freestanding (010)-oriented nonpolar Pbcn ZrO$_{2}$ thin film with a thickness of 8 cation layers, hkl relative to a 5.0 Å × 5.6 Å × 5.2 Å cell, unpassivated by r2SCAN+rVV10 (remark: not checked against measurements; the Pbcn crystal isn't quite a minimum; it may have no barrier to the lower form; only metastable; the k-mesh can miss a band edge) => χ (bulk CBM, two-surface average) 0.08 eV
a free-standing (101) film of 3 cation layers cut from rutile (P42/mnm) SnO2, bare by one-shot HSE06 on r2SCAN+rVV10 orbitals and geometries (remark: not checked against measurements; the k-mesh can miss a band edge) => χ (bulk CBM, two-surface average) 5.92 eV
unsupported (110) nanosheet of 4 cation layers taken from the Pbcn polymorph of GeO$_{2}$ (isostructural with α-PbO$_{2}$), indices for (a, b, c) = (4.3, 5.3, 4.8) Å, 2 H$_{2}$O(ads) per 33 Å² on each side by r2SCAN+rVV10 (remark: not checked against measurements; sensitive to the arrangement of H; the k-mesh can miss a band edge) => χ (bulk CBM, two-surface average) 4.99 eV
a free-standing (010) film of 12 cation layers cut from θ (C2/m) Al2O3, indexed on a 11.8 × 2.9 × 5.6 Å cell, bare by one-shot HSE06 on r2SCAN+rVV10 orbitals and geometries (remark: not checked against measurements; the k-mesh can miss a band edge) => χ (bulk CBM, two-surface average) 2.77 eV